Calculated properties

* the 180° domain wall on (10-10) in wurtzite LiI, the zigzag inversion boundary IDB*, at +3% biaxial strain across the polar axis: r2SCAN+rVV10 avg. Li bond length, mid-domain 2.784 Å, lav(Li), domain wall 2.786 Å, mean bond length lav of Li at the top of the barrier to domain-wall motion 2.776 Å
* Cu(P(CH3)3)Cp adsorbed on Al-terminated θ-CuAl2(001): detailed balance with unit sticking on r2SCAN+rVV10//rev-vdW-DF2 (remark: the same calculation in rev-vdW-DF2 missed its lab check on binding energies) base-10 logarithm of the desorption rate constant in s⁻¹ at 200 °C -0.4, base-10 logarithm of the desorption rate constant in s⁻¹ at 300 °C 2.7, base-10 logarithm of the desorption rate constant in s⁻¹ at 400 °C 4.9
* the (112)[1-10] symmetric tilt grain boundary in C11b WSi2: r²SCAN (remark: not checked against measurements) grain-boundary energy γGB 1.663 J/m2, excess volume divided by interface area, δV 0.39 Å
* α-cristobalite SiO2(101) (4.9 single silanols per nm²) with adsorbed ClF, molecular adsorption, coverage 0.61 nm⁻²: r2SCAN+rVV10 surface deformation energy 0.16 eV, E(adsorbate in adsorbed geometry) − E(relaxed free adsorbate) 0.06 eV, interaction energy between the deformed adsorbate and the deformed surface -0.77 eV, dispersion component of the adsorption energy from the nonlocal correlation functional -0.12 eV, ΔZPE of adsorption 0.04 eV, harmonic wavenumber of the highest-frequency adsorbate mode 642 1/cm
* hydroxylated m-HfO2(-111) (2.3 terminal OH and 2.3 μ-OH per nm²), band of the bend of OH bonded to Hf (one mode per cell) at the reacting site before the step O-H* + SiMe2(NMe2)2 → O-SiMe2(NMe2)* + HNMe2, supercell cross-section 1.3 nm²: r2SCAN+rVV10 (remark: such values missed their lab check in r2SCAN+rVV10) ν̃_harm 689 1/cm
* theta-Al2O3, Mg replacing Al, most stable geometry for each charge state: HSE06 (remark: the supercell may bias an open shell's anisotropy; not checked against measurements) minimum eigenvalue of the elastic dipole tensor P(q = +1), electron chemical potential at the VBM (positive for a defect that expands the host) 4.8 eV, P2 (principal elastic dipole components ordered P1 ≤ P2 ≤ P3, positive = expansive), q = +1, EF = E_VBM 11.0 eV, elastic dipole tensor, max. principal value (q = +1, EF at VBM, > 0 for expansion) 13.0 eV
* Co (P63/mmc), free-standing 1.27 nm diameter [2-1-10] nanowire, 30 atoms per repeat: PBEsol (remark: not checked against measurements) excess energy with respect to bulk at 0 K 0.593 eV per atom, excess energy per unit nominal surface area at 0 K 2.92 J/m2
* charge-compensated Ba-doped tetragonal Hf0.5Zr0.5O2 (P42/nmc) with Ba on 3.12% of cation sites and vacancies on 1.56% of O sites, εxx = εyy = +2% referred to the polar phase's (001) plane, this phase's own lowest-energy orientation, one SQS realization, Zr16Hf15BaO63: r2SCAN+rVV10 (remark: the tetragonal cell is distorted, and is tetragonal only on average) mean Born effective charge on Ba atoms 2.80 e, mean Born effective charge on Hf atoms 5.22 e, mean Born effective charge on Zr atoms 5.31 e, mean Born effective charge on O atoms -2.64 e
* gas-phase ion-pair formation e⁻ + AlMe2(NEt2) → AlMe(NEt2)⁺ + CH3⁻ + e⁻: ωB97M-V//ωB97X-D3(BJ) (remark: not checked against measurements) thermodynamic threshold energy at 0 K 9.20 eV
* Pb:HfO2 in the non-polar Pbcn phase, with Pb on 6.25% of cation sites and compensating V_O on 3.12% of O sites, zero pressure, one Hf30Pb2O62 SQS: HSE06 on r2SCAN+rVV10 geometries (remark: not checked against measurements) highest occupied state relative to that of the ferroelectric Pca2_1 phase (anion alignment) -0.23 eV, CBO with respect to the polar Pca21 phase, aligned at the anions 0.20 eV
* tetragonal (P42/nmc) HfO2 with Gd on 6.25% of the cation sites and compensating vacancies on 1.56% of the O sites, clamped to the polar phase's (001) plane at +2% biaxial strain, in its own lowest orientation, one quasi-random Hf30Gd2O63 cell: r2SCAN+rVV10 (remark: the tetragonal cell is distorted, and is tetragonal only on average) theoretical density 9.949 g/cc, ω_eff of the polar phonons 258 1/cm
* Mo(110), with half a layer of O in threefold hollows (2×1), surface Mo atom (bonded to O and 10 Mo, and to F of the adsorbate; 1.1 Å below the adsorbate-free surface's top heavy atom; one of 3 alike) beside intact adsorbed MoF6, coverage 0.89 per nm²: r2SCAN ΔSCF on r2SCAN+rVV10 geometries (remark: its lab check passed, but had no case like this; partly dissociated, with a bond stretched by over 18%; at best metastable, as a reacted form is lower; a bond of the surface opens) Mo 3d5/2 core-electron binding energy (CEBE) from EF on a scale anchored to one measured line 228.16 eV, ΔEB(Mo 3d5/2) relative to the substrate line 0.26 eV, initial-state component of the Mo 3d5/2 binding energy shift with respect to the substrate line 0.43 eV, core-hole screening contribution to the Mo 3d5/2 BE shift relative to the substrate signal -0.17 eV
* RuAl (Pm-3m, #221), vacancy-assisted Sn migration, Ru-site substitutional–vacancy pair, vacancy also on the Ru site: RPBE on r2SCAN geometries (remark: not checked against measurements; an upper bound; activation energies built on it missed their lab check) 3D migration barrier 2.27 eV, maximum saddle-point energy of the dopant-moving jumps, with the lowest dopant–vacancy pair as zero 2.07 eV
* isolated neutral Sb–Ta diatomic system, lowest electronic state identified: scalar-relativistic r2SCAN HOMO level at 1.5 Å separation -4.43 eV, HOMO level at 1.6 Å separation -4.42 eV, HOMO level at 1.8 Å separation -4.77 eV, HOMO level at 2 Å separation -4.90 eV, HOMO level at 2.2 Å separation -4.96 eV, HOMO level at 2.4 Å separation -5.10 eV
* gas-phase reaction Ga(NMe2)3 → GaH(NMe2)2 + MeN=CH2: transition-state theory on r2SCAN-D4//PBE0-D3(BJ) (remark: not checked against measurements) log10 of the high-pressure-limit rate constant in s⁻¹ at 200 °C -5.8, log10 of the high-pressure-limit rate constant in s⁻¹ at 300 °C -2.4, log10 of the high-pressure-limit rate constant in s⁻¹ at 400 °C 0.0
* SiF2N(CH3)2 on the Ni/Si-terminated NiSi(010) surface (b < a < c setting): RPBE//rev-vdW-DF2 (remark: the same calculation in rev-vdW-DF2 missed its lab check) formation energy relative to CH4(g), NH3(g), SiH4(g), HF(g) and H2(g) -0.68 eV
* free-standing (211) slab of antipolar orthorhombic (Pbca) ZrO2 with 2 cation layers, indexed with a = 10.1 Å, b = 5.3 Å, c = 5.1 Å, no adsorbates: r2SCAN+rVV10 (remark: not checked against measurements; it may have no barrier to the lower form; only metastable) mean cation–O bond length for 2-coordinate O at the surface 2.00 Å, mean Bader charge qB of μ_2-O at the surface -1.27 e, mean cation–O bond length for 3-coordinate O at the surface 2.17 Å, mean Bader charge qB of μ_3-O at the surface -1.34 e, mean cation–O bond length for 4-coordinate O at the surface 2.20 Å, mean Bader charge qB of μ_4-O at the surface -1.34 e
* Mo(110) (clean) vs. a-Ta2O5 (4.7 OH nm⁻²), initial uptake of MoO2Cl2 after the inhibitor 3-hexyne (100 Pa; a layer with a one-molecule gap in each cell wherever it stays), at 10 Pa precursor: transition-state theory on r2SCAN+rVV10 (no better than guessing on published processes) (remark: this method missed its lab check on sticking probabilities; first steps on ideal surfaces, not a film's selectivity; one patch of a glass that a learned potential made; the slab has a lower form; this approach missed its lab check on selectivity; uptake on Mo(110) may be too high; uptake on Ta2O5 may be too high) base-10 logarithm of the uptake rate on Mo(110) relative to Ta2O5 at 250 °C 0.0, base-10 logarithm of the uptake rate on Mo(110) relative to Ta2O5 at 400 °C 0.0, base-10 logarithm of the uptake rate on Mo(110) relative to Ta2O5 at 550 °C 0.0
* Ni at the (10-11)[1-210] symmetric tilt grain boundary in hcp Ru, substitutional solute on the Ru site, 1.52 atoms nm⁻²: PBEsol + Landauer transport (remark: the same calculation in r2SCAN missed its lab check on pure metals' clean boundaries; may not be converged) impurity-induced excess boundary resistance (resistance × area) 0.067 fΩ m², AR 0.350 fΩ m², mean electron reflection probability 36.1 %, Landauer conductance per unit area 1.032 ×10¹⁵ S/m²
* amorphous mixed oxide of indium, gallium and zinc in the atomic proportions 5:1:3, O atom (neighbours In at 2.09 Å (which has 5 O), In at 2.11 Å (5 O), In at 2.15 Å (5 O); 1.93 Å from the defect) at an O vacancy (charge +2; the missing O was bonded to 4 In; nearest metals In at 2.1 Å, In at 2.4 Å, In at 2.5 Å, In at 2.6 Å and Zn at 3.7 Å), convolved with a 1 eV broadening function, energies calibrated on the observed peak of ZnO: r2SCAN with half a core hole (remark: not checked against measurements; a learned potential made the glass) O K-edge XANES peak height (absolute cross section, peak 1 of 3) 1.08 Mb, oxygen K-edge photoabsorption cross section at peak 2 of 3 0.78 Mb, absolute height of the 3rd of 3 oxygen K-edge absorption peaks 0.63 Mb
* amorphous In-Ga-O with In:Ga = 1:2, O atom (bonded to 2 In and 2 Ga; 3.71 Å from the defect) at an O vacancy holding one H (charge -1; as H on metal; the missing O was bonded to 4 In; nearest metals In at 2.0 Å, In at 2.1 Å, In at 2.2 Å, In at 2.8 Å and Ga at 3.3 Å): HSE06 on r2SCAN geometries (remark: such values missed their lab check; a learned potential made the glass; metals trap two of the electrons, and in HSE06 such forms are almost never as stable as charge +1) oxygen-17 quadrupolar coupling C_Q 3.17 MHz
* gas-phase reaction P(OH)2 → P(OH) + OH: a collision-limit estimate on ωB97M-V//PBE0-D3(BJ) (remark: not checked against measurements) common logarithm of an upper bound on the high-pressure-limit rate constant in s⁻¹ at 200 °C -27.6, common logarithm of an upper bound on the high-pressure-limit rate constant in s⁻¹ at 300 °C -19.9, common logarithm of an upper bound on the high-pressure-limit rate constant in s⁻¹ at 400 °C -14.4
* Y-doped, O-deficient Pca2_1 ZrO2 with Y on 6.25% of cation sites and O vacancies on 1.56% (charge-compensating) plus 3.12% (uncompensated) of the O sites, fully relaxed (zero stress), one Zr30Y2O61 SQS realization, single ferroelectric domain, Voigt axes 1 ∥ long lattice vector and 3 ∥ P counted from fluorite: PBEsol (remark: not checked against measurements) e33 -1.59 C/m², e31 -0.88 C/m², e32 -1.43 C/m², e15 -0.11 C/m², e24 0.76 C/m²
* (210)-cut slab of B1-MgO (Fm-3m) with 16 cationic layers and vacuum on both sides, 4 adsorbed H2O per face in a 2×1 cell (39 Å²): one-shot HSE06 on r2SCAN+rVV10 orbitals and geometries (remark: not checked against measurements; sensitive to the arrangement of H; the k-mesh can miss a band edge) mean electron affinity χ of the two faces, referenced to the bulk conduction band minimum -1.69 eV